Computed values

hydrogenated amorphous carbon (a-C:H) with 36% H (modelled as C96H54), reaction C-C + HBr → C-Br + H-C of one molecule with one C-C bond, at one 1.55 Å bond picked for a low product, with the attacked C bonded to 1 H and 2 C, and the leaving C to 1 H and 3 C at angles of 103°, 114° and 117° to the bond, before the molecule comes
functional: r2SCAN+rVV10
remark: the glass is a bond-switching model
q_Bader(attacked C): -0.13 e
leaving C Bader charge: 0.04 e